Simulation summary

Cl-passivated Ge(111), one Cl per top Ge, with 1.6 nm⁻² O added by adsorption, removal of one surface atom as GeO(g), periodic surface cell, 1.25 nm² in area by HSE06//r2SCAN+rVV10 (remark: not checked against measurements; a rebuilt layer, which a real surface needn't reach; an upper bound) -> energy of removal at the most favourable site found, using surface ligands where any are needed 2.98 eV